Cd4Se3Te [Cm]; r2SCAN (remark: without LO-TO splitting); ω_max(Γ) 177 cm^-1
PtCu2Al [F-43m]; HSE12s (remark: without LO-TO splitting); ω_max(Γ) 276 cm^-1
TiRh2Al3 [P4/mmm], -0.75% biaxial strain in the (001) plane; PET-OMat-S (machine-learned potential) (remark: without LO-TO splitting); ω_max(Γ) 368 cm^-1
Nb3Ag2 [I4/mmm]; HSE06 (remark: without LO-TO splitting); ω_max(Γ) 255 cm^-1